{"compound": "amorphous InGaZnO4 of low density (5.24 g/cm³)", "system": "10 O atoms (those within 4 Å of the defect) at an O vacancy (charge +2; the missing O was bonded to 1 In, 1 Ga and 1 Zn; nearest metals In at 2.2 Å, Zn at 2.2 Å, Ga at 2.8 Å, Zn at 3.1 Å and In at 3.5 Å)", "method": "r2SCAN meta-GGA", "remark": "not checked against measurements; a learned potential made the glass; includes a lasting rearrangement of the glass; without the cell's charged background, about 0.2 eV higher per unit of positive charge", "mean initial-state ΔEB(O 1s) relative to the same atoms with no defect [eV]": 0.20}
{"compound": "a-In–Ga–Zn–O with cation ratio In:Ga:Zn = 3:1:2", "system": "14 non-hydroxyl O atoms (those within 4 Å of the defect) at an O vacancy holding two H (charge +2; as one H on metal and a hydroxyl; the missing O was bonded to 2 In and 1 Ga; nearest metals Ga at 1.8 Å, In at 2.2 Å, In at 2.4 Å, Ga at 3.4 Å and Zn at 3.5 Å)", "method": "r2SCAN meta-GGA", "remark": "not checked against measurements; a learned potential made the glass; without the cell's charged background, about 0.2 eV higher per unit of positive charge", "mean initial-state ΔEB(O 1s) relative to the same atoms with no defect [eV]": 0.19}
{"compound": "a-In–Ga–Zn–O with cation ratio In:Ga:Zn = 5:1:3", "system": "13 O atoms (those within 4 Å of the defect) at an O vacancy holding one H (charge +1; as H on metal; the missing O was bonded to 2 In, 1 Ga and 1 Zn; nearest metals In at 2.0 Å, In at 2.2 Å, Zn at 2.5 Å, Ga at 2.8 Å and Zn at 3.6 Å)", "method": "r2SCAN meta-GGA", "remark": "not checked against measurements; a learned potential made the glass; the structure isn't a minimum in HSE06; without the cell's charged background, about 0.2 eV higher per unit of positive charge", "mean initial-state ΔEB(O 1s) relative to the same atoms with no defect [eV]": 0.11}
{"compound": "amorphous In-Ga-Zn oxide (In:Ga:Zn = 1:1:4)", "system": "11 non-hydroxyl O atoms (those within 4 Å of the defect) at interstitial H (charge +1; as a hydroxyl; nearest metals Zn at 2.4 Å, Ga at 2.5 Å, Zn at 2.7 Å, Zn at 2.7 Å and Zn at 2.7 Å)", "method": "r2SCAN meta-GGA", "remark": "not checked against measurements; a learned potential made the glass; includes a lasting rearrangement of the glass; without the cell's charged background, about 0.2 eV higher per unit of positive charge", "mean initial-state ΔEB(O 1s) relative to the same atoms with no defect [eV]": 0.04}
{"compound": "amorphous In-Ga mixed oxide with a molar In-to-Ga ratio of 2:1", "system": "108 O atoms, defect-free, melt-quenched sample 1", "method": "r2SCAN meta-GGA", "remark": "not checked against measurements; a learned potential made the glass", "mean initial-state O 1s core-level shift (CLS) of the 35 sites with 2 In and 1 Ga nearest neighbours, relative to the mean binding energy of all O sites [eV]": -0.14, "mean initial-state O 1s core-level shift (CLS) of the 9 sites with 2 In and 2 Ga nearest neighbours, relative to the mean binding energy of all O sites [eV]": 0.33, "initial-state ΔBE(O 1s), avg. of the 11 atoms bonded to 3 In vs. avg. of all O [eV]": -0.31, "mean initial-state O 1s core-level shift (CLS) of the 17 sites with 3 In and 1 Ga nearest neighbours, relative to the mean binding energy of all O sites [eV]": 0.09, "initial-state ΔBE(O 1s), avg. of the 20 atoms bonded to 4 In vs. avg. of all O [eV]": 0.03, "mean initial-state O 1s core-level shift (CLS) of the 13 sites with 1 In and 2 Ga nearest neighbours, relative to the mean binding energy of all O sites [eV]": 0.10}
{"compound": "a-In–Ga–Zn–O with cation ratio In:Ga:Zn = 1:1:2", "system": "11 O atoms (those within 4 Å of the defect) at interstitial H (charge -1; as H on metal; nearest metals Ga at 1.6 Å, Zn at 1.9 Å, Zn at 2.3 Å, In at 3.0 Å and Zn at 3.2 Å)", "method": "r2SCAN meta-GGA", "remark": "not checked against measurements; a learned potential made the glass; usually not the lowest form at this charge; includes a lasting rearrangement of the glass; without the cell's charged background, about 0.2 eV higher per unit of positive charge", "mean initial-state ΔEB(O 1s) relative to the same atoms with no defect [eV]": -0.09}
{"compound": "SiO2/4H-SiC (polar faces)", "system": "model's 59 O atoms bonded to two Si in the amorphous SiO2 in a stack", "method": "PBEsol on HSE06 geometries", "remark": "atoms' shifts narrowly missed their lab check; one small model of the interface", "average O 1s binding-energy shift in the initial-state approximation, referenced to the mean of the oxygen atoms inside the amorphous SiO2 [eV]": 0.06, "min. initial-state O 1s CLS (vs. a-SiO2 interior average) [eV]": -0.27, "highest initial-state contribution to the oxygen 1s binding-energy shift relative to the mean line inside the a-SiO2 [eV]": 0.53}
{"compound": "amorphous In-Ga-Zn oxide (In:Ga:Zn = 1:3:6)", "system": "13 O atoms (those within 4 Å of the defect) at an O vacancy holding one H (charge -1; as H on metal; the missing O was bonded to 1 In, 1 Ga and 1 Zn; nearest metals Ga at 2.1 Å, Zn at 2.3 Å, Zn at 3.1 Å, In at 3.4 Å and Zn at 3.5 Å)", "method": "r2SCAN meta-GGA", "remark": "not checked against measurements; a learned potential made the glass; it may ionize in a larger cell; metals trap two of the electrons, and in HSE06 such forms are almost never as stable as charge +1; without the cell's charged background, about 0.2 eV higher per unit of positive charge", "mean initial-state ΔEB(O 1s) relative to the same atoms with no defect [eV]": -0.03}
{"compound": "a-In–Ga–Zn–O with cation ratio In:Ga:Zn = 4:2:3", "system": "13 O atoms (those within 4 Å of the defect) at an O vacancy holding one H (charge -1; as H on metal; the missing O was bonded to 1 In, 1 Ga and 1 Zn; nearest metals Ga at 1.4 Å, In at 1.8 Å, Zn at 2.2 Å, In at 3.2 Å and Zn at 3.3 Å)", "method": "r2SCAN meta-GGA", "remark": "not checked against measurements; a learned potential made the glass; it may ionize in a larger cell; metals trap two of the electrons, and in HSE06 such forms are almost never as stable as charge +1; without the cell's charged background, about 0.2 eV higher per unit of positive charge", "mean initial-state ΔEB(O 1s) relative to the same atoms with no defect [eV]": -0.10}
{"compound": "amorphous In-Ga oxide (In:Ga = 3:1)", "system": "12 O atoms (those within 4 Å of the defect) at an O vacancy holding one H (charge +1; as H on metal; the missing O was bonded to 3 In and 1 Ga; nearest metals In at 2.0 Å, In at 2.2 Å, In at 2.3 Å, Ga at 2.9 Å and In at 3.7 Å)", "method": "r2SCAN meta-GGA", "remark": "not checked against measurements; a learned potential made the glass; without the cell's charged background, about 0.2 eV higher per unit of positive charge", "mean initial-state ΔEB(O 1s) relative to the same atoms with no defect [eV]": 0.07}
{"compound": "a-In–Ga–Zn–O with cation ratio In:Ga:Zn = 10:1:1", "system": "14 O atoms (those within 4 Å of the defect) at interstitial H (charge -1; as H on metal; nearest metals In at 1.8 Å, In at 1.9 Å, Ga at 3.1 Å, Ga at 3.3 Å and In at 3.3 Å)", "method": "r2SCAN meta-GGA", "remark": "not checked against measurements; a learned potential made the glass; usually not the lowest form at this charge; includes a lasting rearrangement of the glass; without the cell's charged background, about 0.2 eV higher per unit of positive charge", "mean initial-state ΔEB(O 1s) relative to the same atoms with no defect [eV]": -0.02}
{"compound": "amorphous In-Zn mixed oxide with a molar In-to-Zn ratio of 2:1", "system": "9 O atoms (those within 4 Å of the defect) at interstitial H (charge -1; as H on metal; nearest metals In at 1.8 Å, In at 2.1 Å, In at 2.7 Å, Zn at 3.1 Å and Zn at 3.4 Å)", "method": "r2SCAN meta-GGA", "remark": "not checked against measurements; a learned potential made the glass; usually not the lowest form at this charge; without the cell's charged background, about 0.2 eV higher per unit of positive charge", "mean initial-state ΔEB(O 1s) relative to the same atoms with no defect [eV]": -0.01}
{"compound": "a-In–Ga–Zn–O with cation ratio In:Ga:Zn = 2:2:1", "system": "11 O atoms (those within 4 Å of the defect) at interstitial H (charge -1; as H on metal; nearest metals In at 1.8 Å, Ga at 1.9 Å, Zn at 3.3 Å, In at 3.4 Å and In at 3.4 Å)", "method": "r2SCAN meta-GGA", "remark": "not checked against measurements; a learned potential made the glass; usually not the lowest form at this charge; includes a lasting rearrangement of the glass; without the cell's charged background, about 0.2 eV higher per unit of positive charge", "mean initial-state ΔEB(O 1s) relative to the same atoms with no defect [eV]": -0.10}
{"compound": "amorphous Ga-Zn oxide (Ga:Zn = 1:2)", "system": "16 non-hydroxyl O atoms (those within 4 Å of the defect) at interstitial H (charge +1; as a hydroxyl; nearest metals Ga at 2.4 Å, Zn at 2.5 Å, Zn at 2.5 Å, Zn at 2.6 Å and Zn at 2.8 Å)", "method": "r2SCAN meta-GGA", "remark": "not checked against measurements; a learned potential made the glass; includes a lasting rearrangement of the glass; without the cell's charged background, about 0.2 eV higher per unit of positive charge", "mean initial-state ΔEB(O 1s) relative to the same atoms with no defect [eV]": 0.11}
{"compound": "amorphous Ga-Zn mixed oxide with a molar Ga-to-Zn ratio of 5:1", "system": "102 O atoms, defect-free, melt-quenched sample 2", "method": "r2SCAN meta-GGA", "remark": "not checked against measurements; a learned potential made the glass", "initial-state ΔBE(O 1s), avg. of the 3 atoms bonded to 2 Ga vs. avg. of all O [eV]": -0.62, "mean initial-state O 1s core-level shift (CLS) of the 40 sites with 2 Ga and 1 Zn nearest neighbours, relative to the mean binding energy of all O sites [eV]": -0.13, "initial-state ΔBE(O 1s), avg. of the 48 atoms bonded to 3 Ga vs. avg. of all O [eV]": 0.14, "mean initial-state O 1s core-level shift (CLS) of the 3 sites with 3 Ga and 1 Zn nearest neighbours, relative to the mean binding energy of all O sites [eV]": 0.13, "initial-state ΔBE(O 1s), avg. of the 4 atoms bonded to 4 Ga vs. avg. of all O [eV]": 0.01}
{"compound": "a-In–Ga–Zn–O with cation ratio In:Ga:Zn = 2:1:2", "system": "91 O atoms, defect-free, melt-quenched sample 1", "method": "r2SCAN meta-GGA", "remark": "not checked against measurements; a learned potential made the glass", "mean initial-state O 1s core-level shift (CLS) of the 7 sites with 2 Ga and 1 Zn nearest neighbours, relative to the mean binding energy of all O sites [eV]": 0.14, "mean initial-state O 1s core-level shift (CLS) of the 4 sites with 1 Ga and 3 Zn nearest neighbours, relative to the mean binding energy of all O sites [eV]": -0.02, "mean initial-state O 1s core-level shift (CLS) of the 3 sites with 2 In and 2 Ga nearest neighbours, relative to the mean binding energy of all O sites [eV]": -0.09, "average initial-state O 1s binding energy shift of the 8 atoms coordinated by 2 In, 1 Ga and 1 Zn relative to the overall O average [eV]": 0.09, "mean initial-state O 1s core-level shift (CLS) of the 10 sites with 2 In and 1 Zn nearest neighbours, relative to the mean binding energy of all O sites [eV]": -0.37, "mean initial-state O 1s core-level shift (CLS) of the 13 sites with 2 In and 2 Zn nearest neighbours, relative to the mean binding energy of all O sites [eV]": 0.15}